Simulation summary

Compound & Space group & Case & Theory & Minimum static SCPH frequency in the superlattice at 300 K with an r2SCAN+U-corrected potential [cm⁻¹] & Lowest static phonon frequency among cell-doubling modes, from SCPH at 300 K using an r2SCAN+U-corrected interatomic potential [cm⁻¹] & Static SCPH frequency of the lowest zone-centre optic mode at 300 K using an r2SCAN+U-corrected machine-learned potential [cm⁻¹] & Static frequency of the lowest zone-center optical phonon, if polar, at 300 K (SCPH, r2SCAN+U-corrected potential) [cm⁻¹] & Degree of anharmonicity σ at 300 K (SCPH, potential corrected to r2SCAN+U) & Average atomic volume V$_{at}$ at 300 K within SCPH (MLFF corrected to r2SCAN+U) [Å³/atom] \\
\hline
Fe3 Mn1 O4 & P-1 & temperature: 300 & self-consistent phonons (a learned potential corrected by r2SCAN+U, on DFT's structure as the potential relaxed it when warm) & -61 & -61 & 127 & 127 & 0.34 & 10.58 \\